Simulation summary

H1 Na2 O4 P1 (Pmn2_1)
functional: r2SCAN, for one domain at 0 K
unsigned longitudinal piezoelectric modulus d in the c direction: 10.8 pC/N

Cl5 Rb2 Sb1 (I4mm)
functional: r2SCAN+rVV10, for one domain at 0 K
unsigned longitudinal piezoelectric modulus d in the c direction: 0.3 pC/N

Li5Nb5W3O24 (R3)
functional: r2SCAN, for one domain at 0 K
unsigned longitudinal piezoelectric modulus d in the c direction: 9.3 pC/N

CsNbWO6 (cesium niobium tungsten oxide) (Cc)
functional: r2SCAN, for one domain at 0 K
unsigned longitudinal piezoelectric modulus d in the c direction: 24.2 pC/N

Bi1 Mo1 O6 Sb1 (Pca2_1)
functional: r2SCAN, for one domain at 0 K
unsigned longitudinal piezoelectric modulus d in the c direction: 59.9 pC/N

H1 I2 In1 (Immm)
functional: a symmetry test for piezoelectricity
unsigned longitudinal piezoelectric modulus d in the c direction: 0.0 pC/N
highest piezoelectric coupling k² for thickness-longitudinal vibration: 0.0 %
piezoelectric charge coefficient d33 along the direction of its maximum: 0.0 pC/N
highest longitudinal piezoelectric stress constant: 0.00 C/m2
largest transverse piezoelectric stress coefficient e31,f of a film clamped in plane: 0.00 C/m2
piezoelectric voltage coefficient g33 along the direction of its maximum: 0 mV m/N

Li2CdTiO4 (I-42m)
functional: r2SCAN, for one domain at 0 K
unsigned longitudinal piezoelectric modulus d in the c direction: 0.0 pC/N

rhombohedral CsGeCl3 (R3m)
functional: PBEsol, for one domain at 0 K
unsigned longitudinal piezoelectric modulus d in the c direction: 29.4 pC/N

Li3 S4 Sb1 (Pmn2_1)
functional: r2SCAN, for one domain at 0 K
unsigned longitudinal piezoelectric modulus d in the c direction: 7.3 pC/N

B2 F2 O3 Pb1 (P31m)
functional: r2SCAN, for one domain at 0 K
unsigned longitudinal piezoelectric modulus d in the c direction: 15.5 pC/N

Ba1 Br1 Cl1 (F-43m)
functional: r2SCAN+rVV10, for one domain at 0 K
unsigned longitudinal piezoelectric modulus d in the c direction: 0.0 pC/N

wurtzite ZnSe (P6_3mc)
functional: LDA, for one domain at 0 K
unsigned longitudinal piezoelectric modulus d in the c direction: 0.7 pC/N

PbF2 (lead fluoride) (P6_3mc)
functional: PBEsol, for one domain at 0 K
unsigned longitudinal piezoelectric modulus d in the c direction: 19.1 pC/N

LiNbO3-type MgTiO3 (R3c)
functional: r2SCAN, for one domain at 0 K
unsigned longitudinal piezoelectric modulus d in the c direction: 7.5 pC/N

ZrTiO4 (zirconium titanium oxide) (Pnc2)
functional: r2SCAN, for one domain at 0 K
unsigned longitudinal piezoelectric modulus d in the c direction: 16.0 pC/N

NaBaRhH6 (sodium barium rhodium hydride) (F-43m)
functional: r2SCAN, for one domain at 0 K
unsigned longitudinal piezoelectric modulus d in the c direction: 0.0 pC/N

As1 Ba3 Ga3 O14 Si2 (P321)
functional: PBEsol, for one domain at 0 K
unsigned longitudinal piezoelectric modulus d in the c direction: 0.0 pC/N

Ca1 F1 N1 Sr1 (R3m)
functional: r2SCAN, for one domain at 0 K
unsigned longitudinal piezoelectric modulus d in the c direction: 1.2 pC/N

H6 K2 Si1 (P6_3mc)
functional: r2SCAN, for one domain at 0 K
unsigned longitudinal piezoelectric modulus d in the c direction: 7.1 pC/N

Ga2 Ge4 O14 Sr3 (P321)
functional: r2SCAN, for one domain at 0 K
unsigned longitudinal piezoelectric modulus d in the c direction: 0.0 pC/N

tetragonal PbTiO3 (P4mm)
functional: r2SCAN, for one domain at 0 K
unsigned longitudinal piezoelectric modulus d in the c direction: 105.5 pC/N

Na2 O3 Si1 (Cmc2_1)
functional: r2SCAN, for one domain at 0 K
unsigned longitudinal piezoelectric modulus d in the c direction: 5.7 pC/N

PbGa2SiS6 (P1)
functional: r2SCAN+rVV10, for one domain at 0 K
unsigned longitudinal piezoelectric modulus d in the c direction: 12.7 pC/N

MoO3 (molybdenum oxide) (P31c)
functional: r2SCAN, for one domain at 0 K
unsigned longitudinal piezoelectric modulus d in the c direction: 56.2 pC/N